Calculations on monoclinic Ba2CeBe2As4 (barium cerium beryllium arsenide) (space group C2/m, No. 12) with r2SCAN+rVV10 yield a VBM-referenced center of mass of the occupied As 4s partial DOS of -9.93 eV, an As 4p orbital occupancy per atom of 4.0 and a VBM-referenced center of mass of the occupied As 4p partial DOS of -1.93 eV. With r2SCAN+rVV10, we obtain for monoclinic K3NaTl2I6 (potassium sodium thallium iodide) (space group C2/m, No. 12) a VBM-referenced center of mass of the occupied I 5p partial DOS of -1.20 eV. With r2SCAN+rVV10, we obtain for monoclinic LiSn2As3 (lithium tin arsenide) (space group Cc, No. 9) a VBM-referenced center of mass of the occupied As 4p partial DOS of -2.48 eV. Calculations on monoclinic BaGeS2 (space group P21/c, No. 14) with r2SCAN+rVV10 yield a VBM-referenced center of mass of the occupied S 3p partial DOS of -2.24 eV.